Simulation summary

Crystal, Space group, Theory, Remark, Result
Ti3BO, R-3m, r2SCAN, -, net magnetic moment 0.00 μB/atom
Bi5O7I, Ibca, r2SCAN+D4, -, density 8.43 g/cm³; energy above competing phases -10 meV/atom
Fe5N, Pbam, r2SCAN, -, formation energy -0.06 eV/atom
(10-11)-oriented Sc2VFe3 surface, P63/mmc, r2SCAN, -, surface energy 2.10 J/m2
Ba3RuP3, P1, r2SCAN, -, formation energy -1.08 eV/atom
CrBi3As, P4/nmm, r2SCAN+rVV10, -, density 9.53 g/cm³; energy above competing phases 209 meV/atom; cohesive energy 2.84 eV/atom; states at Fermi level 0.44 per eV per atom
NiPdGe, P-62m, r2SCAN, the crystal is unstable, energy given off on taking up solid S 0.71 eV per S atom
Li3Fe4As3P, P4mm, r2SCAN, -, density 4.67 g/cm³; energy above competing phases 62 meV/atom; cohesive energy 3.64 eV/atom; states at Fermi level 0.18 per eV per atom
Co12Ni, R-3, r2SCAN, -, theoretical band gap 0.00 eV
K4ScTi3Te8, R-3m, r2SCAN, the magnetic order is undecided, largest atomic moment 0.96 μB; magnetisation 0.07 T; lead of parallel spins over the best other order -0.1 meV per magnetic atom
Sr2YBiSe5, P-1, r2SCAN, -, formation energy -1.78 eV/atom
Ag7Zn7Fe3GaO3F27, P3, r2SCAN, -, largest atomic moment 3.71 μB; magnetisation 0.00 T; lead of parallel spins over the best other order -294 meV per magnetic atom